Simulation summary

[PBE0-D3(BJ)/SMD//B3LYP-D4] aqueous cleavage of the Si-H bond of Si(OSiH3)3-H (a cluster model of silicon's native oxide) by HF with HCl, 3 further explicit waters, etchant at 1 mol/L, its parts already together, an alternative to the lowest path found, direct path with no adduct (remark: this method missed its lab check): Gibbs free energy barrier at 25 °C (largest rise from the reactants or any preceding minimum) = 105.8 kJ mol⁻¹
[r2SCAN-D4/SMD//B3LYP-D4] oxidation by aqueous HO2⁻ of the Si-Si bond at a (100)-like Si(OH)2-Si edge site of the H-terminated Si10 cage model of silicon, 3 further explicit waters, etchant at 1 mol/L, multistep oxidation (remark: this method missed its lab check): Gibbs free energy barrier at 25 °C (largest rise from the reactants or any preceding minimum) = 35.8 kJ mol⁻¹, decadic logarithm of the Eyring–Polanyi rate per bond in s⁻¹ at 25 °C with etchant at 1 mol dm⁻³ = 6.5
[r2SCAN-D4/SMD//B3LYP-D4] aqueous Ge-Sn scission with HF2⁻ as the etching species (GeH3-SnH3 cluster for GeSn), 3 further explicit waters, etchant at 1 mol/L, direct path with no adduct (remark: this method missed its lab check): Gibbs free energy barrier at 25 °C (largest rise from the reactants or any preceding minimum) = 117.0 kJ mol⁻¹, decadic logarithm of the Eyring–Polanyi rate per bond in s⁻¹ at 25 °C with etchant at 1 mol dm⁻³ = -7.7
[ωB97M-V/SMD//B3LYP-D4] Si-H bond cleavage in Si(OSiH3)2(SiH3)-H (cluster model of Si native oxide) by aqueous OH⁻, 3 further explicit waters, etchant at 1 mol/L, associative path (remark: this method missed its lab check): Gibbs free energy barrier at 25 °C (largest rise from the reactants or any preceding minimum) = 37.0 kJ mol⁻¹, decadic logarithm of the Eyring–Polanyi rate per bond in s⁻¹ at 25 °C with etchant at 1 mol dm⁻³ = 6.3, log_10 of the per-bond second-order Eyring rate constant (M⁻¹ s⁻¹) at 25 °C in the dilute limit = 6.3